Calculated properties

r2SCAN ΔSCF gives Ti on Zr's site next to a vacancy of O in monoclinic ZrO2 (P21/c) (charge +2, on the O site with 3 Zr at 2.05 to 2.16 Å, atom: Zr with 6 O at 2.04 to 2.23 Å, 2.3 Å from the defect) (remark: such values missed their lab check, which had only other elements) a core-level Zr 3d binding-energy shift (relative to the perfect crystal) of 0.44 eV, an initial-state part of the Zr 3d shift (relative to the perfect crystal) of 0.44 eV and a final-state (screening) part of the Zr 3d shift (relative to the perfect crystal) of 0.00 eV. r2SCAN+rVV10 gives wurtzite GaN alloyed with Sr and Hf at 8.33% and 8.33% of the cation sites, respectively (zero stress, single Ga40Sr4Hf4N48 SQS, lowest-energy unconstrained switching path found, 48 f.u. reversed) a volume per cation site (at the transition state) of 24.77 Å³, a c/a ratio (at the transition state) of 1.603 and a computed band gap (at the transition state) of 1.43 eV. r2SCAN on r2SCAN+rVV10 geometries gives a C atom (in a molecule with no bond to the surface; bonded to 3 C) of intact adsorbed benzaldehyde on Ru(0001) surface with a monolayer of hydrogen adsorbed at fcc hollow sites (adsorbed at a surface density of 0.99 × 10¹⁴ per cm²) a Bader charge of C (ground state) of -0.07 e. DFT (r2SCAN) gives an O atom (bonded to 1 In, 2 Ga and 1 Zn; 2.94 Å from the defect) at an O vacancy (charge 0; the missing O was bonded to 1 In and 2 Ga; nearest metals Ga at 1.5 Å, Ga at 1.6 Å, In at 2.3 Å, Zn at 2.9 Å and Zn at 2.9 Å) in a-In–Ga–Zn–O with cation ratio In:Ga:Zn = 1:2:1 (remark: not checked against measurements; a learned potential made the glass; with the core hole its sign may differ) an initial-state O 1s binding-energy shift (relative to its element's mean in the defect-free film) of 0.56 eV and an initial-state O 1s binding-energy shift (relative to the same atom without the defect) of -0.13 eV. HSE06 on r2SCAN geometries predicts that a Ga atom (bonded to 4 O; 3.57 Å from the defect) at interstitial H (charge +1; as a hydroxyl; nearest metals Ga at 2.4 Å, Zn at 2.6 Å, In at 3.0 Å, Ga at 3.1 Å and Zn at 3.3 Å) in amorphous In-Ga-Zn oxide (In:Ga:Zn = 1:3:2) (remark: such values missed their lab check; a learned potential made the glass) has a quadrupole coupling C_Q of ⁷¹Ga of -21.5 MHz. DFT (r2SCAN) gives an O atom (bonded to 1 In and 2 Ga; 3.18 Å from the defect) at an O vacancy (charge 0; the missing O was bonded to 2 Ga and 1 Zn; nearest metals Zn at 1.3 Å, Ga at 1.5 Å, Ga at 2.9 Å, Ga at 3.2 Å and Ga at 3.3 Å) in amorphous In-Ga-Zn oxide (In:Ga:Zn = 1:4:1) (remark: not checked against measurements; a learned potential made the glass; with the core hole its sign may differ) an initial-state O 1s binding-energy shift (relative to its element's mean in the defect-free film) of 0.14 eV and an initial-state O 1s binding-energy shift (relative to the same atom without the defect) of -0.46 eV. DFT (r2SCAN) predicts that a Ga atom (bonded to 4 O; 3.65 Å from the defect) at an O vacancy (charge 0; the missing O was bonded to 2 Ga and 1 Zn; nearest metals Ga at 1.5 Å, Ga at 1.6 Å, Zn at 2.3 Å, Zn at 3.3 Å and Ga at 3.6 Å) in amorphous gallium-zinc oxide (1:1 Ga:Zn) (remark: not checked against measurements; a learned potential made the glass; with the core hole its sign may differ) has an initial-state Ga 1s binding-energy shift (relative to its element's mean in the defect-free film) of 0.26 eV and an initial-state Ga 1s binding-energy shift (relative to the same atom without the defect) of 0.05 eV. B3LYP-D4/C-PCM predicts that Ge cluster model Ge(GeH3)2(OH)-GeH3 undergoing Ge-Ge oxidation by ClO⁻ in water (one-step oxidation, [etchant] = 1 M, 3 extra explicit H2O) (remark: this method missed its lab check; only the oxidant's O transfer was searched, and its Cl transfer may be much faster; ωB97M-V's barriers for Ge and SiGe are far above those from measured etch rates) has a Gibbs energy rise at 25 °C (between the two points that set ωB97M-V's barrier) of 80.5 kJ/mol. DFT (r2SCAN) predicts that substitutional Zn on the Rh site at the Σ3 (112)[1-10] symmetric tilt grain boundary of CsCl-type RhAl (Rh substitutional site, 1.4 Å off the boundary plane, 1 solute/0.87 nm²) (remark: not checked against measurements) has a segregation energy from a substitutional site in bulk RhAl (negative if bound) of -1.09 eV. PBEsol (partly with r2SCAN force constants) + T-matrix predicts that Be_Ga in beta-Ga2O3 (C2/m, monoclinic) (charge state q = -1, on a Ga lattice site with tetrahedral coordination) (remark: not checked against measurements; the defect's scattering is probably a little low; a charged defect's resonance can depend on the cell's size; the change in the bonds probably reaches beyond the atoms calculated) has a lowest resonant phonon-scattering frequency (sharp or broad, from the scattering phase shifts) of 5.5 THz. rev-vdW-DF2 predicts that SiH4 adsorption on CoSi(100) terminated by both Co and Si, bearing 1.9 preadsorbed ethylcyclopentadienyl ligands per nm² (in-plane cell area 1.56 nm²) (remark: it may split as it lands) has a net Bader charge on the adsorbate of -0.11 e, a work function change on adsorption of 0.16 eV and a highest harmonic wavenumber of the adsorbate of 2098 cm-1. DD-r2SCAN gives a nearest-neighbor S_O–H_i pair in alpha-quartz SiO2 (spin magnetic moments of 0 and 1 μB in charge states +1 and 0, respectively, metastable in charge state 0) (remark: a lower electronic state was found; one charge is never the lowest (negative U); such values missed their lab check) a vertical emission energy if radiative (electron capture at charge +1) of 0.80 eV, a vertical photoionization energy (electron release from charge 0) of 7.86 eV, a vertical emission energy if radiative (hole capture at charge 0) of 2.72 eV and a vertical photoionization energy (hole release from charge +1) of 9.78 eV. rev-vdW-DF2 predicts that an antiparallel bilayer of boron phosphide in Ab Cb stacking (stacking order: bottom → top, anions: uppercase) (remark: not checked against measurements) has an energy relative to Ab Ba stacking of -48.45 meV per unit cell, an interlayer spacing between the facing atomic planes of 3.592 Å, an interlayer shear mode of rigid layers of 34.1 cm-1 and an interlayer breathing mode of rigid layers of 72.7 cm-1. r2SCAN+rVV10 predicts that a polar o-phase (Pca21) Hf0.5Zr0.5O2 (111) film with 2 layers of metal ions and vacuum on both sides (4 H2O adsorbed per side and 1 H⁺ moved to the negative side from the positive side for every 45 Å², alternately stacked Hf and Zr planes, polar direction parallel to c) (remark: not checked against measurements; some molecules are loosely bound and turn easily; sensitive to the arrangement of H; the k-mesh can miss a band edge) has an electron affinity (polarization's negative face) of 0.73 eV. ωB97M-V/SMD//B3LYP-D4 predicts that the reaction of HF with YCl2(H2O)–OY(OH)2(H2O) (model compound for Y2O3) that cleaves the Y–O linkage in aqueous solution (with 3 extra explicit water molecules and 1 M etchant, route where the new group first attaches to the metal) (remark: this method missed its lab check; includes the metal's uptake of water; the metal may hold too few waters; forms with a further bridge, which can be much lower, were left out) has a Gibbs energy of the intermediate relative to the separated reactants (with the bond whole and a new group other than water on the metal, 25 °C) of -159.5 kJ/mol, a Gibbs energy of the second transition state relative to the separated reactants (Y-O breaks, 25 °C) of -104.8 kJ/mol and a Gibbs energy of the product complex relative to the separated reactants (25 °C) of -119.5 kJ/mol. DFT (r2SCAN) predicts that a Zn atom (bonded to 4 O at 1.92 to 2.04 Å) in amorphous gallium-zinc oxide (5:1 Ga:Zn) (melt-quench model no. 7, without defects) (remark: such values missed their lab check; a learned potential made the glass) has a quadrupole coupling C_Q of ⁶⁷Zn of -18.6 MHz and a field-gradient asymmetry η of 0.84. DD-r2SCAN gives B on Si's site next to O on N's site in Si2N2O (Cmc21) (in its lowest form at each charge) (remark: not checked against measurements) a relaxation volume (charge 0) of -6.5 Å³, a slope of the formation energy with tensile biaxial strain in the (001) plane (charge 0) of 79 meV/% and a slope of the formation energy with tensile strain under uniaxial stress along [100] (charge 0) of 42 meV/%. DFT (r2SCAN) predicts that Ni substituting for Al at the coincidence interface of RuAl(110) with Si-terminated 3C-SiC(111) (substituting on the most open Al site, one solute atom per 1.64 nm², matched at 13:20 surface cells, rotated by 16.1°, SiC strained by 0.8% and -1.3%) (remark: not checked against measurements; an idealized interface, with no sites tried inside the SiC) has a segregation energy from a substitutional site in bulk RuAl (negative if bound) of -0.12 eV. r2SCAN on r2SCAN+rVV10 geometries gives one H2 molecule in a-GeSe2 (bottleneck geometry for a single cell: centre to nearest atom of the empty glass 2.21 Å, shortest guest–glass separation H···Se 2.72 Å) (remark: not checked against measurements; a learned potential made the glass) a barrier to permeation (highest point of the easiest path through the glass, relative to the free gas) of 0.42 eV and a barrier to diffusion (highest point of the easiest path through the glass, relative to the lowest site) of 0.44 eV. DFT (r2SCAN) gives an extra Ru atom in amorphous AlN (charge +1, mean over cells' lowest sites) (remark: a learned potential made the glass) a Bader charge of Ru of -0.02 e. r2SCAN+rVV10 predicts that zinc blende AlN co-doped with 25% Ca and 25% Sn on the cation sites (zero pressure, one Al24Ca12Sn12N48 SQS) (remark: not checked against measurements) has a lattice constant a of 4.717 Å. DFT (PBEsol) predicts that the band of the O-H stretch of hydrogen-bonded OH bonded to Si (3 modes per cell) at the reacting site before the step O-H* + HfCl4 → O-HfCl3* + HCl on β-Si3N4(0001) surface terminated with 6.0 OH and 6.0 NH per nm² (in-plane cell area of 1.5 nm²) (remark: not checked against measurements; rough, from few k-points) has an infrared intensity (per cell, summed over both in-plane directions) of 3500 km/mol. RPBE gives a C dangling bond (backed by three Si) near the interface of SiO2 on the polar faces of 4H-SiC (model 2) (0.8 Å into the 4H-SiC from interface 2, the C face, (000-1), of 4H-SiC against SiO2, total charge 0, reaction: C• + H2 → C-H + H) (remark: one path at one site in one model; the start is hardly a minimum; the same calculation in HSE06 missed its lab check) a reaction energy (final less initial state) of -0.04 eV. LAK on r2SCAN geometries predicts that an O atom (bonded to 2 Ga and 1 Zn; 3.37 Å from the defect) at an O vacancy with one H 2.2 Å away (charge -1; as H on metal; the missing O was bonded to 2 Ga and 1 Zn; the metals nearest to the vacant site are Ga at 1.6 Å, Zn at 1.7 Å, Ga at 2.7 Å, Zn at 3.1 Å and Zn at 3.2 Å) in a-In–Ga–Zn–O with cation ratio In:Ga:Zn = 1:1:2 (remark: such values missed their lab check; a learned potential made the glass; metals trap two of the electrons, and in HSE06 such forms are almost never as stable as charge +1; includes a lasting rearrangement of the glass) has a quadrupole coupling C_Q of ¹⁷O of 4.83 MHz.